Computed values

## monoclinic Cd6SeTe5 (space group Cm)
Stillinger-Weber (force field) results
compression modulus: 44 GPa

## orthorhombic LaMnCu intermetallic (space group Imma)
MACE-MPA-0 (machine-learned potential) results
remark: not the ground state
compression modulus: 56 GPa